Formula	Case	Theory	Shortest bond distance around Ta at the energetically preferred domain-wall site [Å]	Ta Bader charge at the energetically favoured wall site [e]	Shortest bond distance around N at the energetically preferred domain-wall site [Å]	N Bader charge at the energetically favoured wall site [e]	Shortest bond distance around Ta in the more stable domain [Å]	QB(Ta), lower-energy domain [e]
Ta_Hf–N_O pair at the (100) 180° domain wall in Pca2₁ HfO₂	tetragonal component reversed, polar layers kept in register, charge 0, sites (0, 0, 0) and (0.25, -0.25, 0.25) in fractional coordinates of the non-polar parent cell, O site coordination 3, 51 Å² of wall for each defect	r2SCAN+rVV10	1.89	2.89	1.89	-1.60	1.91	2.91